r²SCAN predicts that monoclinic Y3InAl3 [No. 12] has a saturation magnetic polarisation Js of 0.076 T and a spin polarization at EF of 11 %. r2SCAN+rVV10 predicts that monoclinic K3Pr2PmSe6 [No. 12] (remark: 4f levels left out) has an energy above the hull (EAH) of 1 meV atom⁻¹ and a theoretical density of 4.59 g/cc. r2SCAN+rVV10 gives monoclinic C12H8CaN2O6 [No. 14] an average QTAIM atomic volume of Ca of 12.0 Å³, an average QTAIM atomic volume of C of 9.1 Å³, an average QTAIM atomic volume of O of 16.7 Å³, an average QTAIM atomic volume of N of 9.0 Å³ and an average QTAIM atomic volume of H of 5.3 Å³. r²SCAN gives hexagonal Y3NiIn2Ga3 [No. 189] a resistivity–mean free path product along the worst axis of 37.9 ×10⁻¹⁶ Ω m². r²SCAN gives tetragonal Y2Ni4InSn3 [No. 115] a 4d-projected local density of states at the Fermi level per eV per yttrium atom of 0.76, a 3d-projected local density of states at the Fermi level per eV per nickel atom of 0.61, a 5s-projected local density of states at the Fermi level per eV per indium atom of 0.038, a 5p-projected local density of states at the Fermi level per eV per indium atom of 0.34, a 5s-projected local density of states at the Fermi level per eV per tin atom of 0.034 and a 5p-projected local density of states at the Fermi level per eV per tin atom of 0.37. r²SCAN predicts that tetragonal Hf2RhGe2 [No. 127] has an electron occupation of the 5d subshell per hafnium atom of 3.1, an EF-referenced center of mass of the occupied Hf 5d partial DOS of -2.79 eV, an electron occupation of the 4d subshell per rhodium atom of 8.3, an EF-referenced center of mass of the occupied Rh 4d partial DOS of -3.11 eV, an electron occupation of the 4s subshell per germanium atom of 1.2 and an EF-referenced center of mass of the occupied Ge 4s partial DOS of -9.98 eV. r²SCAN gives monoclinic Cs2K4Zn2O5 [No. 12] an electron occupation of the 5p subshell per cesium atom of 5.9, a mean energy of the filled cesium 5p states measured from the valence band edge of -8.72 eV, an electron occupation of the 3p subshell per potassium atom of 6.0, a mean energy of the filled potassium 3p states measured from the valence band edge of -13.01 eV, an electron occupation of the 3d subshell per zinc atom of 9.9 and a mean energy of the filled zinc 3d states measured from the valence band edge of -5.16 eV. r2SCAN+rVV10 gives monoclinic TlSbCl6 [No. 15] an electron occupation of the 3p subshell per chlorine atom of 5.4 and a mean energy of the filled chlorine 3p states measured from the valence band edge of -1.43 eV.